First-principles data

Sr4Sn2BiSbP4 (space group I4mm) was studied in r2SCAN+SOC, where its average volume per atom equals 29.3 A^3/atom.